Computed values

Se5Y6Zn in C2/m | DFT-r2SCAN | EFG tensor eigenvalue Vzz for Zn 0.61 ×10²¹ V/m² | quadrupole asymmetry parameter for zinc 0.33 | unsigned quadrupole coupling constant (QCC) of Zn 1.79 MHz | max. NQR freq. (Zn) 0.527 MHz
AlCOSc in R-3m | DFT-r2SCAN | EFG tensor eigenvalue Vzz for Al 1.59 ×10²¹ V/m² | quadrupole asymmetry parameter for aluminum 0.00 | unsigned quadrupole coupling constant (QCC) of Al 5.63 MHz | max. NQR freq. (Al) 1.69 MHz | EFG tensor eigenvalue Vzz for C 0.28 ×10²¹ V/m² | quadrupole asymmetry parameter for carbon 0.00
BrClK4O in Cmcm | r²SCAN+rVV10 | EFG tensor eigenvalue Vzz for O 1.27 ×10²¹ V/m² | quadrupole asymmetry parameter for oxygen 0.01 | unsigned quadrupole coupling constant (QCC) of O 0.785 MHz | max. NQR freq. (O) 0.235 MHz | EFG tensor eigenvalue Vzz for Br -2.59 ×10²¹ V/m² | quadrupole asymmetry parameter for bromine 0.19
CuF7Na3 in Cm | DFT-r2SCAN | EFG tensor eigenvalue Vzz for Cu -1.04 ×10²¹ V/m² | quadrupole asymmetry parameter for copper 0.36 | unsigned quadrupole coupling constant (QCC) of Cu 5.53 MHz | max. NQR freq. (Cu) 2.83 MHz
GdGa3(BO3)4 (gadolinium gallium borate) in R32 | DFT-r2SCAN | EFG tensor eigenvalue Vzz for Gd -10.0 ×10²¹ V/m² | quadrupole asymmetry parameter for gadolinium 0.00 | unsigned quadrupole coupling constant (QCC) of Gd 309 MHz | max. NQR freq. (Gd) 154 MHz | EFG tensor eigenvalue Vzz for Ga -1.18 ×10²¹ V/m² | quadrupole asymmetry parameter for gallium 0.26
LiO4RhSn in Imma | DFT-r2SCAN | EFG tensor eigenvalue Vzz for Sn -8.63 ×10²¹ V/m² | quadrupole asymmetry parameter for tin 0.58
CaSc2In3 in P4/mmm | DFT-r2SCAN | EFG tensor eigenvalue Vzz for Ca -0.63 ×10²¹ V/m² | quadrupole asymmetry parameter for calcium 0.00 | unsigned quadrupole coupling constant (QCC) of Ca 0.621 MHz | max. NQR freq. (Ca) 0.133 MHz | EFG tensor eigenvalue Vzz for Sc 0.89 ×10²¹ V/m² | quadrupole asymmetry parameter for scandium 0.00
Mg2Pt9Zr in P4/mmm | DFT-r2SCAN | EFG tensor eigenvalue Vzz for Mg 0.07 ×10²¹ V/m² | quadrupole asymmetry parameter for magnesium 0.00 | unsigned quadrupole coupling constant (QCC) of Mg 0.323 MHz | max. NQR freq. (Mg) 0.097 MHz | EFG tensor eigenvalue Vzz for Zr -0.50 ×10²¹ V/m² | quadrupole asymmetry parameter for zirconium 0.00
Al3Cu in Pnma | DFT-r2SCAN | EFG tensor eigenvalue Vzz for Cu 0.58 ×10²¹ V/m² | quadrupole asymmetry parameter for copper 0.78 | unsigned quadrupole coupling constant (QCC) of Cu 3.09 MHz | max. NQR freq. (Cu) 1.70 MHz
Cl6LiTlZr in P-31c | r²SCAN+rVV10 | EFG tensor eigenvalue Vzz for Li -0.008 ×10²¹ V/m² | quadrupole asymmetry parameter for lithium 0.00 | unsigned quadrupole coupling constant (QCC) of Li 0.0081 MHz | max. NQR freq. (Li) 0.0041 MHz | EFG tensor eigenvalue Vzz for Tl -3.36 ×10²¹ V/m² | quadrupole asymmetry parameter for thallium 0.00
BaNi2(AsO4)2 in R-3 | r²SCAN+U | EFG tensor eigenvalue Vzz for Ba 11.4 ×10²¹ V/m² | quadrupole asymmetry parameter for barium 0.00 | unsigned quadrupole coupling constant (QCC) of Ba 64.8 MHz | max. NQR freq. (Ba) 32.4 MHz | EFG tensor eigenvalue Vzz for Ni -0.137 ×10²¹ V/m² | quadrupole asymmetry parameter for nickel 0.02
GaMgNaO12S3 in R3c | DFT-r2SCAN | EFG tensor eigenvalue Vzz for Na -0.99 ×10²¹ V/m² | quadrupole asymmetry parameter for sodium 0.00 | unsigned quadrupole coupling constant (QCC) of Na 2.49 MHz | max. NQR freq. (Na) 1.24 MHz | EFG tensor eigenvalue Vzz for Mg 0.191 ×10²¹ V/m² | quadrupole asymmetry parameter for magnesium 0.00
Au3Sb2Te2 in P-1 | r²SCAN+rVV10 | EFG tensor eigenvalue Vzz for Sb 14.3 ×10²¹ V/m² | quadrupole asymmetry parameter for antimony 0.66 | unsigned quadrupole coupling constant (QCC) of Sb 187 MHz | max. NQR freq. (Sb) 52.4 MHz | EFG tensor eigenvalue Vzz for Te 30.6 ×10²¹ V/m² | quadrupole asymmetry parameter for tellurium 0.07
Ca2In2Mg in P4/mbm | DFT-r2SCAN | EFG tensor eigenvalue Vzz for Ca 1.63 ×10²¹ V/m² | quadrupole asymmetry parameter for calcium 0.26 | unsigned quadrupole coupling constant (QCC) of Ca 1.61 MHz | max. NQR freq. (Ca) 0.343 MHz | EFG tensor eigenvalue Vzz for Mg 1.76 ×10²¹ V/m² | quadrupole asymmetry parameter for magnesium 0.00
La4NPSe2 in P2/m | r²SCAN+rVV10 | EFG tensor eigenvalue Vzz for P 0.50 ×10²¹ V/m² | quadrupole asymmetry parameter for phosphorus 0.36 | EFG tensor eigenvalue Vzz for N -0.39 ×10²¹ V/m² | quadrupole asymmetry parameter for nitrogen 0.45 | unsigned quadrupole coupling constant (QCC) of N 0.192 MHz | max. NQR freq. (N) 0.165 MHz
F6MnTl2 in Fm-3m | r²SCAN+U | EFG tensor eigenvalue Vzz for Tl 0.00 ×10²¹ V/m² | EFG tensor eigenvalue Vzz for Mn 0.00 ×10²¹ V/m² | EFG tensor eigenvalue Vzz for F 12.1 ×10²¹ V/m² | quadrupole asymmetry parameter for fluorine 0.00